Computed values

According to PBEsol, GaCrCu2O4 (C2/m) has a largest atomic spin magnetic moment of 2.444 μ_B.
According to r2SCAN, Ba3Tb2O5Cl2 (I4/mmm) has a largest atomic spin magnetic moment of 5.833 μ_B.
At the r2SCAN level, NiBa3O4 (R-3c) shows a largest atomic spin magnetic moment of 1.373 μ_B.
At the HSE06 level, PdTb2BaO5 (P4/mbm) shows a largest atomic spin magnetic moment of 5.883 μ_B.